Simulation summary

## Zn2CdHgTe4 [I-42m]
DFT-r2SCAN results
electron effective mass m*: 0.07 m_e

## Pb4Sr2I5Br7 [Pm]
r2SCAN+rVV10 results
electron effective mass m*: 0.49 m_e

## Pb3TeSeBr2 [P-1]
DFT (LDA) results
electron effective mass m*: 0.25 m_e

## AlAsSiS [P3m1], ultrathin sheet, 1-layer slab
DFT (LDA) results
electron effective mass m*: 0.58 m_e

## Pt2Sn3S10 [C2/m], ultrathin sheet, 2-layer-thick film
HSE06+D3(BJ) results
remark: doubtful
electron effective mass m*: 0.93 m_e

## Cu2LiNaRb2As2 [Pm]
DFT-PBEsol results
electron effective mass m*: 0.24 m_e

## NbTaSrBa3O9 [P3m1]
DFT-PBEsol results
remark: doubtful: two programs disagree under PBEsol
electron effective mass m*: 0.75 m_e

## KCsAs2F8 [C2]
PBEsol+D3(BJ) results
electron effective mass m*: 1.76 m_e

## MoWS3Se [C2/m], ultrathin sheet, 2-layer-thick film
HSEsol results
electron effective mass m*: 0.41 m_e

## SnHf2S6 [P-31m]
HSE12s results
electron effective mass m*: 0.52 m_e

## ScGaAl8N10 [Cm]
DFT-PBEsol results
remark: doubtful: it relaxed to a cell whose proportions differ from the given one's by over 8%
electron effective mass m*: 0.46 m_e

## MgBeGe2N4 [Ama2]
DFT-r2SCAN results
electron effective mass m*: 0.25 m_e

## Pb4STe2Se [I4/mmm]
MS1 results
electron effective mass m*: 0.16 m_e

## Be4CdTe5 [I-4m2]
DFT-r2SCAN results
electron effective mass m*: 0.38 m_e

## Al3AgAsPTe2 [I212121]
HISS results
electron effective mass m*: 0.38 m_e

## MgBaO2 [P4/nmm]
DFT-r2SCAN results
electron effective mass m*: 0.52 m_e

## AgSbS2 [Pnma]
DFT-HSE06 results
electron effective mass m*: 0.37 m_e

## VInO4-V
DFT-r2SCAN results
electron effective mass m*: 2.83 m_e

## Ga2TeSe [C2/m], ultrathin sheet, 2-layer-thick film
MS0 results
electron effective mass m*: 0.25 m_e

## PdSeO3 [C2/m]
rVV10 results
remark: doubtful: differences from other cells or methods may come from unequal k-meshes, smearings or other settings
electron effective mass m*: 1.30 m_e

## V2NiF12 [P-1]
DFT-r2SCAN results
remark: doubtful
electron effective mass m*: 6.74 m_e

## ZrMgLiNaSe4 [P2/m]
DFT-PBEsol results
electron effective mass m*: 0.38 m_e

## Ga2MnO4 [C2/m]
DFT-r2SCAN results
remark: not the ground state
electron effective mass m*: 0.29 m_e

## Bi4SeS3Cl4 [Pm]
r2SCAN+D3(BJ) results
electron effective mass m*: 0.63 m_e

## WMo4S4Se6 [Cm]
rVV10 results
remark: doubtful
electron effective mass m*: 0.69 m_e

## MnMg2I6 [P-31m]
r2SCAN+rVV10 results
remark: doubtful
electron effective mass m*: 1.36 m_e

## BiInRb2Br6 [R3]
DFT-r2SCAN results
electron effective mass m*: 0.43 m_e

## Pb4S3Se [P21/m]
MS2 results
remark: doubtful
electron effective mass m*: 0.15 m_e

## Re2NiO8 [P-3m1], ultrathin sheet, 2-layer-thick film
HISS results
remark: doubtful
electron effective mass m*: 2.56 m_e

## Cd3Mg2SeTe4 [R3m]
DFT (LDA) results
electron effective mass m*: 0.08 m_e

## Al5PAsSb3 [R3m]
mTASK results
electron effective mass m*: 0.35 m_e

## GaInSSe [P2/m]
DFT-PBEsol results
electron effective mass m*: 0.27 m_e